Simulation summary

Crystal & Space group & System & Method & Result \\
\hline
Au1 Ga1 S2 & Cc & (010)-oriented surface, thickness t = 8.4 Å & PET-MAD-S 1.6+D3(BJ) (machine-learned potential) & surface energy 0.50 J/m² \\
Sc4Pd5Ag & P4/mmm & (110) surface, 9.3 Å film & GGA-PBEsol & work function 3.88 eV \\